First-principles data

| formula | symmetry | case | functional | cleavage energy [J/m²] |
|---|---|---|---|---|
| zirconium disulphide | R-3m | 2D sheet, 4-layer-thick film | rVV10 | 0.4 |